DFT results

1. amorphous indium-zinc oxide (1:2 In:Zn), O atom (neighbours Zn at 1.94 Å (which has 4 O), Zn at 2.05 Å (5 O), In at 2.18 Å (5 O), In at 2.24 Å (6 O)), defect-free quenched configuration #5, spectral broadening 1 eV, measured ZnO peak used as the energy calibration standard: LAK with a full core hole on r2SCAN geometries (remark: such values missed their lab check; a learned potential made the glass) O K-edge XANES onset energy at σ = 0.25 Mb 531.77 eV, centre of gravity of the oxygen K-edge X-ray absorption spectrum over 528–548 eV 538.21 eV, location of the 1st of 3 maxima in the O K-edge absorption cross-section 534.0 eV, photon energy of O K-edge absorption peak 2 of 3 538.1 eV, O K-edge XANES peak position (peak 3 of 3) 543.9 eV
2. amorphous gallium-zinc oxide (5:1 Ga:Zn), O atom (neighbours Ga at 1.81 Å (which has 4 O), Ga at 1.85 Å (4 O), Zn at 1.99 Å (4 O)), defect-free quenched configuration #2, spectral broadening 1 eV, measured ZnO peak used as the energy calibration standard: LAK with a full core hole on r2SCAN geometries (remark: such values missed their lab check; a learned potential made the glass) O K-edge XANES onset energy at σ = 0.25 Mb 532.49 eV, centre of gravity of the oxygen K-edge X-ray absorption spectrum over 528–548 eV 538.75 eV, location of the 1st of 4 maxima in the O K-edge absorption cross-section 534.2 eV, photon energy of O K-edge absorption peak 2 of 4 536.9 eV, O K-edge XANES peak position (peak 3 of 4) 539.3 eV, X-ray absorption peak energy Ep (O K edge, 4th of 4 peaks) 542.8 eV
3. amorphous gallium-zinc oxide (2:1 Ga:Zn), O atom (neighbours Ga at 1.83 Å (which has 4 O), Ga at 1.86 Å (4 O), Ga at 1.89 Å (4 O)), defect-free quenched configuration #2, spectral broadening 1 eV, measured ZnO peak used as the energy calibration standard: LAK with a full core hole on r2SCAN geometries (remark: such values missed their lab check; a learned potential made the glass) O K-edge XANES onset energy at σ = 0.25 Mb 533.23 eV, centre of gravity of the oxygen K-edge X-ray absorption spectrum over 528–548 eV 538.97 eV, O K-edge absorption peak energy (single peak) 537.2 eV
4. amorphous oxide with a metal composition of In:Ga:Zn = 3:2:1, O atom (neighbours Ga at 1.86 Å (which has 4 O), In at 2.14 Å (5 O), In at 2.17 Å (5 O); 2.06 Å from the defect) at an O vacancy (charge +2; the missing O was bonded to 3 In; nearest metals In at 2.0 Å, In at 2.3 Å, In at 2.4 Å, Ga at 3.1 Å and Ga at 3.4 Å), broadening = 1 eV, energy calibrated to expt. ZnO peak: r2SCAN with half a core hole (remark: such values missed their lab check; a learned potential made the glass) O K-edge XANES onset energy at σ = 0.25 Mb 531.46 eV, centre of gravity of the oxygen K-edge X-ray absorption spectrum over 528–548 eV 538.53 eV, location of the 1st of 4 maxima in the O K-edge absorption cross-section 533.6 eV, photon energy of O K-edge absorption peak 2 of 4 535.8 eV, O K-edge XANES peak position (peak 3 of 4) 539.5 eV, X-ray absorption peak energy Ep (O K edge, 4th of 4 peaks) 542.1 eV
5. amorphous gallium-zinc oxide (1:2 Ga:Zn), O atom (neighbours Ga at 1.91 Å (which has 4 O), Zn at 1.97 Å (4 O), Zn at 2.09 Å (4 O), Zn at 2.21 Å (4 O)), defect-free quenched configuration #5, spectral broadening 1 eV, measured ZnO peak used as the energy calibration standard: r2SCAN with a full core hole (remark: such values missed their lab check; a learned potential made the glass) O K-edge XANES onset energy at σ = 0.25 Mb 532.33 eV, centre of gravity of the oxygen K-edge X-ray absorption spectrum over 528–548 eV 538.27 eV, location of the 1st of 3 maxima in the O K-edge absorption cross-section 534.6 eV, photon energy of O K-edge absorption peak 2 of 3 537.3 eV, O K-edge XANES peak position (peak 3 of 3) 541.8 eV
6. amorphous oxide with a metal composition of In:Ga:Zn = 1:1:2, O atom (of a hydroxyl; neighbours Zn at 2.05 Å (which has 5 O), Zn at 2.06 Å (4 O), In at 2.37 Å (5 O); H at 0.966 Å; 0.97 Å from the defect) at interstitial H (charge +1; as a hydroxyl; nearest metals Zn at 2.5 Å, Zn at 2.6 Å, In at 2.8 Å, Zn at 2.8 Å and Zn at 2.9 Å), broadening = 1 eV, energy calibrated to expt. ZnO peak: r2SCAN with a full core hole (remark: such values missed their lab check; a learned potential made the glass) O K-edge XANES onset energy at σ = 0.25 Mb 532.99 eV, centre of gravity of the oxygen K-edge X-ray absorption spectrum over 528–548 eV 539.12 eV, location of the 1st of 3 maxima in the O K-edge absorption cross-section 534.7 eV, photon energy of O K-edge absorption peak 2 of 3 539.0 eV, O K-edge XANES peak position (peak 3 of 3) 546.6 eV
7. amorphous oxide with a metal composition of In:Ga:Zn = 4:2:3, O atom (neighbours Ga at 1.96 Å (which has 4 O), Zn at 2.00 Å (4 O), Ga at 2.01 Å (5 O), In at 2.40 Å (6 O)), defect-free quenched configuration #5, spectral broadening 1 eV, measured ZnO peak used as the energy calibration standard: LAK with a full core hole on r2SCAN geometries (remark: such values missed their lab check; a learned potential made the glass) O K-edge XANES onset energy at σ = 0.25 Mb 532.38 eV, centre of gravity of the oxygen K-edge X-ray absorption spectrum over 528–548 eV 538.36 eV, location of the 1st of 2 maxima in the O K-edge absorption cross-section 534.4 eV, photon energy of O K-edge absorption peak 2 of 2 538.6 eV
8. amorphous indium-gallium oxide (1:2 In:Ga), O atom (neighbours Ga at 1.86 Å (which has 4 O), Ga at 1.87 Å (3 O), In at 2.27 Å (6 O); 2.2 Å from the defect) at an O vacancy (charge 0; the missing O was bonded to 1 In and 2 Ga; nearest metals Ga at 1.2 Å, In at 2.2 Å, Ga at 2.6 Å, Ga at 2.8 Å and Ga at 3.5 Å), broadening = 1 eV, energy calibrated to expt. ZnO peak: LAK with a full core hole on r2SCAN geometries (remark: such values missed their lab check; a learned potential made the glass) O K-edge XANES onset energy at σ = 0.25 Mb 531.82 eV, centre of gravity of the oxygen K-edge X-ray absorption spectrum over 528–548 eV 538.34 eV, location of the 1st of 3 maxima in the O K-edge absorption cross-section 533.3 eV, photon energy of O K-edge absorption peak 2 of 3 535.2 eV, O K-edge XANES peak position (peak 3 of 3) 539.4 eV